Computed values

Calculations on La3RhSi2 (Pnma) with DFT (r2SCAN) yield an atomic volume of 26 Å3/atom.

With r²SCAN+rVV10, we obtain for Sr2Sc3Bi4 (P21/c) a resistivity–mean free path product along the worst axis of 121 ×10⁻¹⁶ Ω m² and a spin polarization of the current of 95 %.

With r²SCAN+rVV10 shifted to the HSE06 gap, we obtain for Pb3CdCl8 (C222) an index of refraction along a at a wavelength of 589 nm of 2.03, a refractive index at 589 nm for light polarized along b of 1.99 and a real part of the refractive index for E ∥ c at 589 nm of 2.09.

With r²SCAN+rVV10, we obtain for ordered SnTe0.5S1.5 (C2/m) a bulk modulus B0 of 32 GPa.

With DFT (r2SCAN), we obtain for BaAl2Ge2 (I4/mmm) a 450 nm reflectance of 53 %, a 550 nm reflectance of 54 %, a 633 nm reflectance of 54 % and a 650 nm reflectance of 54 %.

Calculations on BaCoRuP2 (I-4m2) with DFT (r2SCAN) yield a small-sphere absorption in water over the 400–700 nm range of 18 μm²/μm³ and a small-sphere absorption in water over the 700–1350 nm range of 5.8 μm²/μm³.

With DFT (r2SCAN), we obtain for Ca2RhPd3As4 (P-4m2) an intraband plasma frequency of 3.81 eV, a root mean square (RMS) electron velocity on the Fermi surface of 4.26 ×10⁵ m/s, a bulk resistivity × electron mean free path of 16.8 ×10⁻¹⁶ Ω m², a minimum plasma frequency of 3.13 eV, a maximum Drude plasma frequency of 4.11 eV and an electrical resistivity times electron mean free path (ρ·λ) for transport along the best axis of 13.7 ×10⁻¹⁶ Ω m².

With r²SCAN + spin-orbit coupling, we obtain for C16H13Cl2P (P-1) a band gap Eg including spin-orbit coupling (r2SCAN) of 2.19 eV.

With DFT (r2SCAN), we obtain for ordered Ba0.5Ca0.5Au2Sn (R-3m) a DOS at EF of 0.43 per eV per atom.

With DFT (r2SCAN), we obtain for Rh2Ir3Cu (C2/c) a small-sphere absorption in water over the 400–700 nm range of 7.9 μm²/μm³ and a small-sphere absorption in water over the 700–1350 nm range of 1.6 μm²/μm³.

With r²SCAN+rVV10, we obtain for Ca2AuSb (Amm2) an average QTAIM charge of Ca of 1.41 e, an average QTAIM charge of Au of -1.35 e and an average QTAIM charge of Sb of -1.47 e.

With DFT (r2SCAN), we obtain for Ca2Cu5Au12 (R-3m) a resistivity–mean free path product along the worst axis of 18.9 ×10⁻¹⁶ Ω m².

With DFT (r2SCAN), we obtain for CuSbF7 (Imma) a b-axis hole mass mh,b of 29 m_0.

With DFT (r2SCAN), we obtain for Ca2CuIrN2 (Pmmm) an elastic stiffness constant C11 of 515 GPa, an elastic stiffness constant C12 of 57.6 GPa, an elastic stiffness constant C13 of 42.6 GPa, an elastic stiffness constant C22 of 218 GPa, an elastic stiffness constant C23 of 53.8 GPa and an elastic stiffness constant C33 of 131 GPa.

With hybrid DFT (HSE06), we obtain for ordered ZrBr0.5Cl2.5 (Amm2) a calculated energy band gap of 1.1 eV.

With DFT (r2SCAN), we obtain for RhSbSe (P213) an elastic stiffness constant C11 of 249 GPa, an elastic stiffness constant C12 of 59.4 GPa and an elastic stiffness constant C44 of 64.4 GPa.